Computed values

Hf₃Ge₃N₈ in No. 166 by r2SCAN => hole mass (harmonic mean over directions) 0.716 m_e, highest zone-centre vibration of the computed cell 863.7 cm⁻¹, energy of mixing from Ge3N4 and Hf3N4 in the Fd-3m structure 195.3 meV/atom